Computed values

amorphous InGaZnO4 with 6.9 OH per nm², surface Ga atom (bonded to 4 O; 2.5 Å below the surface's top heavy atom; one of 2 alike) by r²SCAN+rVV10 (remark: one small patch, and a learned potential made the glass; the surface is metastable, as it has a lower form) => minimum Ga–O bond length 1.82 angstrom, d$_{max}$(Ga–O) 1.88 angstrom
pristine (010) facet of β-phase Ga$_2$O$_3$, surface Ga atom (bonded to 3 O, and to N of the adsorbate; 0.1 Å above the adsorbate-free surface's top heavy atom) beside the adsorbed product of the step SiMe3(NMe2) → SiMe3* + NMe2*, coverage 0.73 per nm² by r²SCAN+rVV10 (remark: the surface is metastable, as it has a lower form; the product may have lower forms) => minimum Ga–O bond length 1.82 angstrom, d$_{max}$(Ga–O) 1.93 angstrom, Ga–N(ads) bond length 2.01 angstrom